First-principles data

B3LYP-D4/C-PCM with 12 explicit outer waters run on aqueous [Sr(HPO4)(H2O)7], square antiprismatic, singlet, ligand bound by 1 phosphoryl O, protonated at phosphoryl O; ligand, in any protonation state: phosphate finished: avg. d(Sr–O_phosphoryl) = 2.488 Å, average Sr–Ow bond distance = 2.694 Å, number of hydrogen bonds donated to outer-sphere water molecules = 9, number of solute–outer water hydrogen bonds with the solute as acceptor = 9